compound & symmetry & functional & formation energy [eV atom⁻¹] \\
\hline
Cu3Ni7 & C2/m, No. 12 & PBEsol & 0.04 \\